First-principles data

When Lu4Os7Ge6 [Im-3m] is calculated with r2SCAN meta-GGA, the quadrupole coupling size (Ge) is 5.93 MHz and the highest NQR line (Ge) is 0.989 MHz.
We ran r2SCAN meta-GGA on tetragonal RuFeV2 [No. 123] and found that its computed band gap is 0.00 eV.
When danburite (CaSi2B2O8) is calculated with r2SCAN meta-GGA, the electrons per atom (filled shells, Si 3p) is 0.9, the band centre from the valence band top (filled shells, Si 3p) is -4.90 eV, the electrons per atom (filled shells, B 2p) is 1.0, the band centre from the valence band top (filled shells, B 2p) is -5.54 eV, the electrons per atom (filled shells, O 2p) is 5.1 and the band centre from the valence band top (filled shells, O 2p) is -2.99 eV.
When tetragonal InPt3La2Si4 [No. 115] is calculated with r2SCAN meta-GGA, the states at the Fermi level is 0.31 per eV per atom.
When tetragonal Pd9Y2La [No. 123] is calculated with r2SCAN meta-GGA, the width of hyperbolic range is 0.00 eV and the mean interband ε2 from 800 to 2500 nm is 3.4.
When C18H30CoN8O10 [P-1] is calculated with r2SCAN+rVV10, the nearest neighbours (O–H) is 0.98 Å, the nearest neighbours (N–H) is 1.01 Å, the nearest neighbours (C–H) is 1.08 Å, the nearest neighbours (C–O) is 1.26 Å, the nearest neighbours (C–N) is 1.28 Å and the nearest neighbours (C–C) is 1.39 Å.
When hexagonal In3AgPd2Mg3 [No. 189] is calculated with r2SCAN meta-GGA, the width of hyperbolic range is 0.00 eV and the mean interband ε2 from 800 to 2500 nm is 48.
When trigonal In3Pd4Sc2 [No. 164] is calculated with r2SCAN meta-GGA (remark: metallic, and in good metals electrons carry most of the heat), the bulk over shear modulus is 4.21, the longitudinal sound speed is 4.18 km/s, the transverse sound speed is 1.78 km/s, the mean sound speed is 2.01 km/s, the Debye temperature is 228 K and the minimum lattice thermal conductivity is 0.62 W/(m K).
We ran r2SCAN meta-GGA on VCrGe [Pnma] and found that its quadrupole coupling size (Cr) is 10.5 MHz, its highest NQR line (Cr) is 5.40 MHz, its field gradient Vzz (Ge) is 6.30 ×10²¹ V/m², its field gradient's asymmetry (Ge) is 0.58, its quadrupole coupling size (Ge) is 29.9 MHz and its highest NQR line (Ge) is 4.84 MHz.
When Ag8Sn3 [C2/m] is calculated with r2SCAN meta-GGA, the resistivity times mean free path along worst axis is 20.1 ×10⁻¹⁶ Ω m².
When PdPt8In2 [Immm] is calculated with r2SCAN meta-GGA, the nearest neighbours (Pt–In) is 2.71 Å, the nearest neighbours (Pt–Pt) is 2.72 Å and the nearest neighbours (Pd–Pt) is 2.76 Å.
We ran r2SCAN+rVV10 on monoclinic C4H14CuK2N6O8 [No. 14] and found that its elastic constant (C46) is -3.3 GPa.
We ran r2SCAN meta-GGA on monoclinic V2MgO2F8 [No. 12] and found that its r2SCAN gap without the coupling is 3.77 eV.
We ran r2SCAN meta-GGA on orthorhombic Mo3V [No. 71] and found that its elastic constant (C44) is 155 GPa, its elastic constant (C55) is 89.8 GPa and its elastic constant (C66) is 90.3 GPa.
We ran HSE06 hybrid DFT on tetragonal Ga2CoSe4 [No. 82] and found that its computed band gap is 2.67 eV.
We ran r2SCAN meta-GGA on tetragonal GaBiO2S [No. 99] and found that its energy of formation is -1.34 eV/atom.
We ran r2SCAN meta-GGA on orthorhombic InPt4Ti [No. 63] and found that its energy of formation is -0.77 eV/atom.
When monoclinic CH8N3O3P [No. 4] is calculated with r2SCAN+rVV10, the shear modulus is 7.6 GPa, the Young's modulus is 20.0 GPa, the Poisson ratio is 0.32, the density is 1.65 g/cm³, the hydrostatic bulk modulus is 14.2 GPa and the universal anisotropy index is 3.9.
When monoclinic PdFeTi6 [No. 12] is calculated with r2SCAN meta-GGA, the states at the Fermi level per eV per atom of its element (Ti 3d) is 0.81, the states at the Fermi level per eV per atom of its element (Fe 3d) is 0.41 and the states at the Fermi level per eV per atom of its element (Pd 4d) is 0.27.
We ran r2SCAN meta-GGA on orthorhombic Zn2Ni3Ge [No. 65] and found that its elastic constant (C11) is 279 GPa, its elastic constant (C12) is 72.8 GPa, its elastic constant (C13) is 161 GPa, its elastic constant (C22) is 251 GPa, its elastic constant (C23) is 165 GPa and its elastic constant (C33) is 182 GPa.
When BaNbF7 [P21/m] is calculated with r2SCAN meta-GGA, the elastic constant (C11) is 55.5 GPa, the elastic constant (C12) is 34.1 GPa, the elastic constant (C13) is 25.2 GPa, the elastic constant (C22) is 97.5 GPa, the elastic constant (C23) is 33.5 GPa and the elastic constant (C33) is 84.5 GPa.
When hexagonal Cu2SbTe2 [No. 194] is calculated with r2SCAN+rVV10, the electrons per atom (filled shells, Te 5s) is 1.9, the band centre from the Fermi level (filled shells, Te 5s) is -11.34 eV, the electrons per atom (filled shells, Te 5p) is 4.4 and the band centre from the Fermi level (filled shells, Te 5p) is -2.96 eV.
We ran r2SCAN meta-GGA on monoclinic Sc8C5 [No. 12] and found that its volume is 16.3 Å³/atom.
When triclinic C14H17FO4 [No. 2] is calculated with r2SCAN+rVV10 shifted to the HSE06 gap, the refractive index at 589 nm (at 31° from c) is 1.56, the refractive index at 589 nm (at 38° from a) is 1.74 and the refractive index at 589 nm (at 51° from b) is 1.79.